DFT results

r2SCAN predicts that Pd7Ag4Au in P-1 has an Au-site Vzz of 3.54 ×10²¹ V/m², a η of the EFG at Au of 0.43, an Au quadrupolar coupling magnitude of 46.9 MHz and a maximum gold nuclear quadrupole resonance (NQR) frequency of 24.1 MHz. r2SCAN gives IrNi2Nb in Pmmn an Ir-site Vzz of 16.4 ×10²¹ V/m², a η of the EFG at Ir of 0.28, an Ir quadrupolar coupling magnitude of 324 MHz and a maximum iridium nuclear quadrupole resonance (NQR) frequency of 164 MHz. r2SCAN predicts that In2CuSr8 in C2/m has a D(EF) of 0.57 per eV per atom and a bare electronic specific heat coefficient γ of 14.7 mJ/(mol K²). r2SCAN gives the 193Ir nuclear gamma resonance (NGR) spectrum of Ga4InIrLa in P4/mmm a nuclear quadrupole splitting of Ir of 0.26 mm/s, an Ir-site Vzz of 1.67 ×10²¹ V/m² and a η of the EFG at Ir of 0.00. r2SCAN gives IrCuZn3 in C2/m an Ir-site Vzz of -2.15 ×10²¹ V/m², a η of the EFG at Ir of 0.62, an Ir quadrupolar coupling magnitude of 42.4 MHz and a maximum iridium nuclear quadrupole resonance (NQR) frequency of 22.5 MHz. r2SCAN + spin-orbit coupling predicts that AlPd14Fe in P4/mmm has a magnetocrystalline anisotropy coefficient of -0.36 MJ/m³ and a magnetic anisotropy ΔE of -0.53 meV per magnetic atom. r2SCAN with HSE06 band edges predicts that a vanadium-on-Bi antisite in V3BiSr2O11 in P-1 (remark: further charges may be stable) has a ZPL position for hole capture by a center of charge 0 of 2.17 eV, a lattice relaxation energy for hole capture by the 0 charge state of 0.79 eV, a ⟨ħω⟩ (h⁺ capture, initial q = 0) of 85 meV, a Huang–Rhys factor (lower bound) for hole capture in the 0 charge state of 9.3, a ΔEb (classical, nonradiative hole capture, q = 0) of 0.60 eV and an emission maximum assuming radiative hole capture by a center of charge 0 of 1.38 eV. r2SCAN with HSE06 band edges gives Cr on Al's site in Ca2Al2O5 in Ima2 (site 4a at 0 0 0.49, in the growth that favours it most) (remark: further charges may be stable) a formation energy for EF in the middle of the band gap of 0.07 eV.